{"compound": "ZrCl₄/H/Si₀.₅Ge₀.₅(100)-(2×1) with 1 ML H, i.e. one H per surface dimer atom", "system": "non-dissociative adsorption, θ = 0.82 nm⁻²", "method": "r2SCAN+rVV10", "remark": "one random arrangement of the alloy", "length of the shortest adsorbate-to-surface Zr-H bond [angstrom]": 2.35, "maximum change in Zr–Cl bond length upon adsorption [angstrom]": 0.023}